At the GGA-PBEsol level, a WRuO4(100) slab (space group Cmmm, #65) (6.8 Å film) shows an average nearest-neighbor distance of 1.893 Å, a film thickness (nucleus to nucleus) of 6.684 Å and a minimum atomic pair distance r_min of 1.791 Å.

According to GGA-PBE, the (110) surface of FeAl (space group Pm-3m) (10.2 Å film) has an average nearest-neighbor distance of 2.473 Å, a film thickness (nucleus to nucleus) of 8.706 Å and a minimum atomic pair distance r_min of 2.408 Å.

At the GGA-PBE level, a HfNbC2(11-20) slab (space group P-6m2, #187) (9.6 Å film) shows an average nearest-neighbor distance of 2.188 Å, a film thickness (nucleus to nucleus) of 8.060 Å and a minimum atomic pair distance r_min of 2.078 Å.

According to DFT-LDA, a GaB2N2As(010) slab (space group Cm, #8) (7.5 Å film) has an average nearest-neighbor distance of 1.668 Å, a film thickness (nucleus to nucleus) of 6.930 Å and a minimum atomic pair distance r_min of 1.432 Å.

At the GGA-PBEsol level, a slab model of the (001) surface of germanium dioxide (about 7 Å thick, with Sn for the outermost Ge) shows an average nearest-neighbor distance of 1.908 Å, a distance between the outermost atomic planes of 6.252 Å and a first-neighbor distance from a substitutional site to the film's host atoms of 1.960 Å.

At the GGA-PBEsol level, a ZrTiGe2Si2(100) slab (space group C2, #5) (8.7 Å film) shows an average nearest-neighbor distance of 2.570 Å, a film thickness (nucleus to nucleus) of 6.682 Å and a minimum atomic pair distance r_min of 2.513 Å.

At the GGA-PBE level, a (100) film of Al2Cu (about 9 Å thick, with Ir for the outermost Al) shows an average nearest-neighbor distance of 2.390 Å, a distance between the outermost atomic planes of 7.108 Å and a first-neighbor distance from a substitutional site to the film's host atoms of 2.348 Å.

According to GGA-PBEsol, a TiNbSi4(110) slab (space group F222, #22) (4.1 Å film) has an average nearest-neighbor distance of 2.489 Å, a film thickness (nucleus to nucleus) of 2.277 Å and a minimum atomic pair distance r_min of 2.447 Å.

According to GGA-PBE, an ordered W0.25Mo0.75(010) slab (space group Cmmm, #65) (6.7 Å film) has an average nearest-neighbor distance of 2.678 Å, a film thickness (nucleus to nucleus) of 4.346 Å and a minimum atomic pair distance r_min of 2.667 Å.

At the r²SCAN level, a CaCd2P2(11-20) slab (space group P-3m1, #164) (4.3 Å film) shows an average nearest-neighbor distance of 2.626 Å, a film thickness (nucleus to nucleus) of 2.304 Å and a minimum atomic pair distance r_min of 2.567 Å.

According to r²SCAN, a PbSnTe2(110) slab (space group P4/mmm, #123) (9.5 Å film) has an average nearest-neighbor distance of 3.115 Å, a film thickness (nucleus to nucleus) of 6.430 Å and a minimum atomic pair distance r_min of 3.026 Å.

According to GGA-PBEsol, an orthorhombic molybdenum digermanide(001) slab (8.5 Å film) has an average nearest-neighbor distance of 2.568 Å, a film thickness (nucleus to nucleus) of 6.926 Å and a minimum atomic pair distance r_min of 2.513 Å.

At the GGA-PBE level, the (010) surface of HfTiCSi (space group Pmc21) (14.4 Å film) shows an average nearest-neighbor distance of 2.252 Å, a film thickness (nucleus to nucleus) of 13.26 Å and a minimum atomic pair distance r_min of 2.080 Å.

At the GGA-PBEsol level, the (010) surface of Ti2Nb3CN4 (space group Immm) (4.3 Å film) shows an average nearest-neighbor distance of 2.113 Å, a film thickness (nucleus to nucleus) of 2.399 Å and a minimum atomic pair distance r_min of 2.078 Å.

According to GGA-PBEsol, the (11-20) surface of Li2TaNbO6 (space group R-3) (5.2 Å film) has an average nearest-neighbor distance of 1.868 Å, a film thickness (nucleus to nucleus) of 5.504 Å and a minimum atomic pair distance r_min of 1.778 Å.

At the GGA-PBEsol level, a Li5Mg(10-10) slab (space group P-62m, #189) (13.7 Å film) shows an average nearest-neighbor distance of 3.002 Å, a film thickness (nucleus to nucleus) of 12.56 Å and a minimum atomic pair distance r_min of 2.964 Å.

According to GGA-PBEsol, the (11-20) facet of geikielite (magnesium titanate) (space group R-3, #148) (10.1 Å film) has an average nearest-neighbor distance of 1.884 Å, a film thickness (nucleus to nucleus) of 9.493 Å and a minimum atomic pair distance r_min of 1.742 Å.

At the GGA-PBEsol level, the (11-20) surface of LuCuS2 (space group P3m1) (5.7 Å film) shows an average nearest-neighbor distance of 2.317 Å, a film thickness (nucleus to nucleus) of 4.102 Å and a minimum atomic pair distance r_min of 2.198 Å.

According to GGA-PBEsol, a slab model of the (110) surface of silica (about 11 Å thick, with Se for the outermost O) has an average nearest-neighbor distance of 1.672 Å, a distance between the outermost atomic planes of 11.52 Å and a first-neighbor distance from a substitutional site to the film's host atoms of 2.073 Å.

At the GGA-PBEsol level, a Ge3SSeTe(010) slab (space group Cm, #8) (5.9 Å film) shows an average nearest-neighbor distance of 2.480 Å, a film thickness (nucleus to nucleus) of 4.075 Å and a minimum atomic pair distance r_min of 2.227 Å.

At the PBE+D3(BJ) level, a 2D form of BiSbSeTe2 (space group R3m, #160) (1 layer) shows an average nearest-neighbor distance of 3.009 Å, a distance between the outermost atomic planes of 7.175 Å and a unit-cell parameter a of 4.218 Å.

According to GGA-PBE, a LaY3P4(100) slab (space group I4/mmm, #139) (11.6 Å film) has an average nearest-neighbor distance of 2.816 Å, a film thickness (nucleus to nucleus) of 8.892 Å and a minimum atomic pair distance r_min of 2.747 Å.

According to r²SCAN, a LaRhSi3(100) slab (space group I4mm, #107) (8.5 Å film) has an average nearest-neighbor distance of 2.526 Å, a film thickness (nucleus to nucleus) of 6.420 Å and a minimum atomic pair distance r_min of 2.291 Å.

According to GGA-PBE, a wurtzite boron phosphide(10-10) slab (16.6 Å film) has an average nearest-neighbor distance of 1.935 Å, a film thickness (nucleus to nucleus) of 14.79 Å and a minimum atomic pair distance r_min of 1.830 Å.

According to r²SCAN, the (010) surface of Al3NPSb (space group Cm) (7.3 Å film) has an average nearest-neighbor distance of 2.068 Å, a film thickness (nucleus to nucleus) of 6.854 Å and a minimum atomic pair distance r_min of 1.796 Å.

At the GGA-PBEsol level, an ordered Ti0.5Zr0.5(100) slab (space group Pmmn, #59) (6.1 Å film) shows an average nearest-neighbor distance of 2.820 Å, a film thickness (nucleus to nucleus) of 4.622 Å and a minimum atomic pair distance r_min of 2.753 Å.

According to DFT-LDA, an aluminum nitride(10-10) slab (10.7 Å film) has an average nearest-neighbor distance of 1.830 Å, a film thickness (nucleus to nucleus) of 8.829 Å and a minimum atomic pair distance r_min of 1.760 Å.

According to PBE+D3(BJ), a 2D form of MoSeTe (space group R3m, #160) (5 layers) has an average nearest-neighbor distance of 2.598 Å, a distance between the outermost atomic planes of 29.84 Å and an average spacing between neighboring layers of 6.586 Å.

At the PBE+D3(BJ) level, a 2D form of Sb2SeTe2 (space group Pm, #6) (1 layer) shows an average nearest-neighbor distance of 2.932 Å, a distance between the outermost atomic planes of 7.335 Å, a unit-cell parameter a of 4.161 Å and a lattice parameter b of 7.199 Å.

According to GGA-PBEsol, the (100) surface of Sc3In2N5 (space group C2/m) (9.2 Å film) has an average nearest-neighbor distance of 2.152 Å, a film thickness (nucleus to nucleus) of 8.088 Å and a minimum atomic pair distance r_min of 2.000 Å.

According to GGA-PBEsol, a nickel(111) slab (4.0 Å film) has an average nearest-neighbor distance of 2.406 Å, a film thickness (nucleus to nucleus) of 1.947 Å and a minimum atomic pair distance r_min of 2.406 Å.

According to GGA-PBE, a barium monosilicide(100) slab (space group Cmcm, #63) (7.6 Å film) has an average nearest-neighbor distance of 2.922 Å, a film thickness (nucleus to nucleus) of 4.889 Å and a minimum atomic pair distance r_min of 2.441 Å.